Simulation summary

formula; symmetry; system; theory; result
RhNi2Ag3; P4/mmm; on the lattice of RhNi2Zn3; GGA-PBEsol; lowest q = 0 optical phonon frequency ν_opt (minus sign if imaginary) 133.8 cm-1
Mg2CuSn; P4/mmm; -; PET-MAD-S 1.6 (machine-learned potential); "G_VRH 21.52 GPa; polycrystalline Young's modulus (Hill) 57.30 GPa; elastic stiffness constant C11 87.30 GPa; elastic stiffness constant C12 43.85 GPa; elastic stiffness constant C13 46.39 GPa; elastic stiffness constant C33 66.17 GPa"